First-principles data

Crystal & Case & Method & Remark & Result \\
\hline
clean AlN(10-10) & N atom (in C10H24N3W; bonded to C and W, and to Al of the surface) of reacted W(NtBu)2(NMe2)2 (split into C10H24N3W (on Al and N) and C2H6N (on Al)), 0.59 nm⁻² coverage & r2SCAN ΔSCF on r2SCAN+rVV10 geometries & its lab check passed, but had no case like this; other products may be lower & N 1s core ionization energy (relative to the vacuum level of the surface with no adsorbate, calibrated using one experimental peak) 402.53 eV; N 1s CLS relative to the substrate component 1.43 eV; ΔBE_initial(N 1s) vs. substrate peak 1.86 eV; final-state component of the N 1s CLS (referenced to the substrate line) -0.43 eV \\
clean (10-10) surface of β-Si$_{3}$N$_{4}$ & surface N atom (bonded to 3 Si, and to Hf of the adsorbate; 0.3 Å above the adsorbate-free surface's top heavy atom) beside intact adsorbed Hf(NMe2)4, 0.76 nm⁻² coverage & r2SCAN ΔSCF on r2SCAN+rVV10 geometries & its lab check passed, but had no case like this; at best metastable, as a reacted form is lower; a bond of the surface opens & N 1s core ionization energy (relative to the vacuum level of the surface with no adsorbate, calibrated using one experimental peak) 404.18 eV; N 1s CLS relative to the substrate component 0.67 eV; ΔBE_initial(N 1s) vs. substrate peak 0.86 eV; final-state component of the N 1s CLS (referenced to the substrate line) -0.19 eV \\
0.25 ML O(fcc)/Ir(111)-(2×2) & N atom (in C4H11NSi; bonded to 2 C and Si, and to Ir of the surface) of reacted SiH3(NEt2) (split into C4H11NSi (on Ir and O), OH (with O from the slab, with no bond to the surface) and H (on Ir)), 0.98 nm⁻² coverage & PBEsol ΔSCF on r2SCAN+rVV10 geometries & its lab check passed, but had no case like this; other products may be lower & binding energy of the N 1s photoemission line (zero at the Fermi level, calibrated using one measured line) 398.60 eV \\
OH/H-terminated Si(100)-(2×1) (one of each per dimer, all OH on the same side of the dimer row) & N atom (in a molecule with no bond to the surface; bonded to H and 2 C) of intact adsorbed imidazole, 0.85 nm⁻² coverage & HSE06 ΔSCF on r2SCAN+rVV10 geometries & the surface is metastable, as it has a lower form & N 1s core ionization energy (relative to the vacuum level of the surface with no adsorbate, calibrated using one experimental peak) 406.21 eV \\